Calculated properties

Within DFT-HSE06, S incorporated on the O sublattice in m-ZrO$_{2}$ (charge -1, spin 1/2, on the O site with 3 Zr at a mean 2.09 Å, about C1 symmetry, nucleus: Zr with 7 O at 2.06 to 2.30 Å, 5.63 Å from the atom with the most spin) (remark: hardly checked against measurements for such a metal; much of the isotropic part may be the PAW potential's error; the isotropic part is numerically unsure by about 3 MHz; the orbital term is left out, and may be large; the isotropic part lacks core polarization) is found to have a ⁹¹Zr hyperfine interaction tensor eigenvalue closest to zero of -4.45 MHz, a ⁹¹Zr principal hyperfine coupling constant of intermediate magnitude of -5.20 MHz and a largest-magnitude principal value of the ⁹¹Zr hyperfine tensor of -5.53 MHz.
The complex formed by Sr incorporated on the Hf sublattice and N incorporated on the O sublattice in ordered Hf$_{0.5}$Zr$_{0.5}$O$_{2}$ (#7) (polar orthorhombic phase, Hf and Zr in alternate (001) planes, charge +2, spin 1/2, on the O site with 2 Hf and 1 Zr at a mean 2.11 Å, about C1 symmetry, nucleus: Zr with 6 O at 1.99 to 2.48 Å and 1 N at 2.23 Å, 2.23 Å from the atom with the most spin) was studied in DFT-HSE06 (remark: the isotropic part is numerically unsure by about 3 MHz; the isotropic part lacks core polarization), where its ⁹¹Zr hyperfine interaction tensor eigenvalue closest to zero equals -11.5 MHz, its ⁹¹Zr principal hyperfine coupling constant of intermediate magnitude equals -12.9 MHz and its largest-magnitude principal value of the ⁹¹Zr hyperfine tensor equals -30.4 MHz.